Ga<sub>2</sub>AlInAs<sub>2</sub>Sb<sub>2</sub> (C2/m, monoclinic) | OFR2 (remark: doubtful: it includes the strain energy of another functional's geometry) | E<sub>mix</sub> (ref. GaAlAsSb and GaInAsSb, both P2/m): -2.573 meV atom⁻¹
Ga<sub>4</sub>AlIn<sub>3</sub>As<sub>4</sub>Sb<sub>4</sub> (Cm, monoclinic) | r²SCAN | E<sub>mix</sub> (ref. GaAlAsSb and GaInAsSb, both P2/m): 0.972 meV atom⁻¹